| crystal | symmetry | system | functional | remark | result |
|---|---|---|---|---|---|
| HfO2 | Pca21 | Ti on Hf's site, net spin 2 μB at charge +2 and 1 μB at charge +1 | DD-r2SCAN | the same atoms are lower as another defect; the host itself traps this carrier about as well | (1+/2+) level relative to the valence band maximum 0.86 eV; (1+/2+) level's depth below the conduction band minimum 6.02 eV |
| 4H-carborundum | P63mc, hexagonal | carbon vacancy next to magnesium on the silicon site, hk configuration, Si(h) and C(k) sites, total magnetic moment 1 μ_B for q = +1 and 0 μ_B for q = 0 | r²SCAN | this method missed its lab check | (0/1+) level relative to the valence band maximum 0.08 eV; (0/1+) level's depth below the conduction band minimum 2.53 eV |